Computed values

F on O's site in a stack of monoclinic HfO2(010) between TiN(001) electrodes, 2.1 Å from the electrode's outer plane at interface 1, at a site bonded to 3 Hf + 1 Ti, 9.4×10¹³ per cm² by DFT (PBEsol) (remark: one site in one model; includes another atom's leaving its site; includes a wider rearrangement of the stack; not checked against measurements) => E_f at the electrode's EF (F2 and O2 molecule references) -0.46 eV